{"compound": "La2YGa2", "space_group": "C2/m", "method": "DFT-r2SCAN", "E_form [eV/atom]": -0.54}
{"compound": "ZrFe6Al6", "space_group": "Immm", "method": "DFT-r2SCAN", "E_form [eV/atom]": -0.35}
{"compound": "V2WMo3", "space_group": "Cmmm", "method": "DFT-r2SCAN", "E_form [eV/atom]": -0.10}
{"compound": "CsLiRuF6", "space_group": "P312", "method": "DFT-r2SCAN", "E_form [eV/atom]": -2.56}
{"compound": "Rb2HgCdF6", "space_group": "Fm-3m", "method": "DFT-r2SCAN", "E_form [eV/atom]": -2.44}
{"compound": "HfTi2Ni2Pd2As4", "space_group": "Pm", "method": "DFT-r2SCAN", "E_form [eV/atom]": -0.75}
{"compound": "Na2Ta4O11", "space_group": "R-3c", "method": "DFT-r2SCAN", "E_form [eV/atom]": -2.99}
{"compound": "Zr4Ni3As8", "space_group": "P-4m2", "method": "DFT-r2SCAN", "E_form [eV/atom]": -0.84}